Computed values

With HSE06, we obtain for a near-interface O vacancy with both H and F added, for a-HfO₂ on a-SiO₂ (0.3 Å into the a-HfO₂ from interface 1) (remark: one site in one model; the glass itself may hold the carrier; this method missed its lab check) a Fermi level above the amorphous HfO₂ VBM at which charge states 0 and -2 have equal formation energy of 4.75 eV.